Calculated properties

Li₄Nb₄O₇S (Cm, monoclinic) was studied in r²SCAN, where its mean electron mass equals 2.22 m_e.

AuCuO₄Rb₁₀Te₂ (I4/mmm, tetragonal) was studied in SCAN, where its mean electron mass equals 1.03 m_e.

CsI₂Li (P4/nmm, tetragonal) was studied in rev-vdW-DF2, where its mean electron mass equals 0.30 m_e.

K₂MgSe₄Zr (P2/m, monoclinic) was studied in MVS (remark: doubtful), where its mean electron mass equals 0.60 m_e.

N₈Si₅Sn (Pm, monoclinic) was studied in TASK, where its mean electron mass equals 0.64 m_e.

Mg₂O₆TiZr (P2₁/c, monoclinic) was studied in rSCAN (remark: doubtful), where its mean electron mass equals 1.21 m_e.

Within GGA-PBEsol, Br₉I₃Pt₄ (P1, triclinic) is found to have a mean electron mass of 0.45 m_e.

Al₂Mg₂S₃Te₂ (P-3m1, trigonal) was studied in rVV10, where its mean electron mass equals 0.34 m_e.